r2SCAN gives Ir3Co2Fe3 [R-3m, No. 166] a net magnetic moment of 2.06 μB/atom.